With mBEEF, we obtain for V$_5$Ta (No. 12) a theoretical band-gap energy of 0.00 eV.

Calculations on ordered Sr$_{0.25}$Ca$_{0.75}$O (No. 221) (+2% biaxial strain parallel to (001)) with PBEsol yield a softest optical mode frequency at q = 0 (negative if unstable) of 132.8 cm⁻¹, an average ε$_∞$ of 3.862, a n$_∞$ (orientational average) of 1.965 and a signed birefringence (n$_ε$ − n$_ω$) of 0.007.